Computed values

DFT (PBEsol) run on InSnGaTe3 (Fmm2) finished: incompressibility = 48 GPa
DFT (PBEsol) run on Co3PtPd2 (C2/m) finished: incompressibility = 229 GPa
DFT (PBEsol) run on Hf2B3 (Cmcm) finished: incompressibility = 232 GPa
r2SCAN+D3(BJ) run on ordered WS1.5Te0.5 (P2/m) finished: incompressibility = 55 GPa
PET-OMat-S (machine-learned potential) run on Fe2P-type Pt2Ge finished: incompressibility = 179 GPa
DFT (PBEsol) run on Sc2InAlC (P4/mmm) finished: incompressibility = 111 GPa
PET-OMat-S (machine-learned potential) run on NbVAu (Cmmm) finished: incompressibility = 171 GPa
DFT (PBEsol) run on Ni3AuSn6 (R-3m) finished: incompressibility = 100 GPa
PET-OMAD-S+D3(BJ) (machine-learned potential) run on Te2P2S (C2/m) finished: incompressibility = 53 GPa
PET-OMat-S (machine-learned potential) run on RbKN6 (I422) finished: incompressibility = 18 GPa
PET-MAD-S 1.6 (machine-learned potential) run on RaPo (Fm-3m) finished: incompressibility = 26 GPa
SevenNet-l3i5 (machine-learned potential) run on NbSe (P-6m2) finished: incompressibility = 137 GPa
MACE-MPA-0 (machine-learned potential) run on Sc2Ni2Si (C2/c) finished: incompressibility = 111 GPa
PET-MAD-S 1.6 (machine-learned potential) run on RhPt5 (P4/mmm) finished: incompressibility = 221 GPa
DFT (r2SCAN) run on ordered Ba0.75Sr0.25Se0.75Te0.25 (Pmmm) finished: incompressibility = 37 GPa
DFT (PBEsol) run on Ti3GaO (Cmcm) finished: incompressibility = 165 GPa